PET-OMAD-S+D3(BJ) (machine-learned potential) predicts that InSb$_{3}$STe$_{5}$ (Cm) has a compression modulus of 49 GPa.

HSEsol gives WRu2Ag (Cmcm) a volume of 14.4 A^3/atom.

HSE06 predicts that LaBiIn$_{2}$O$_{6}$ (Imm2) has a calculated band-gap energy of 3.99 eV.

PBEsol predicts that TaNbCo4Al6 (I4/mmm) (+0.5% biaxial strain in the (100) plane) has a calculated band-gap energy of 0.00 eV.

r²SCAN predicts that Y$_{3}$SnSb$_{4}$ (Pm$\bar{3}$m) has a N(E) within ~0.4 eV of E$_{F}$ of 0.278 states/eV per atom.

LDA gives Ta$_{4}$VN$_{5}$ (P$\bar{6}$m2) a N(E) within ~0.2 eV of E$_{F}$ of 0.073 states/eV per atom.

r²SCAN-L predicts that HfTiGa2 (P4/mmm) has a N(E) within ~0.2 eV of E$_{F}$ of 0.617 states/eV per atom and a Fermi velocity averaged over the Fermi surface of 5.121 10⁵ m/s.

PET-OMat-S (machine-learned potential) predicts that Zr2AuAg (P4/mmm) has a lowest optical phonon frequency at Γ (imaginary shown as negative) of 79.49 cm⁻¹.